We ran r2SCAN with HSE06 band edges on the point defect Mg_La in La3YO6 [R-3, rhombohedral] and found that its number of unpaired spins in charge state +2 is 1, its number of unpaired spins in charge state +1 is 0.00, its number of unpaired spins in charge state 0 is 1 and its number of unpaired spins in charge state -1 is 0.00.